Simulation summary

LiNbO3-type LiTaO3, Y substitutional on Li by DD-RSH-CAM -> transition level below conduction band (+2/+1) 0.60 eV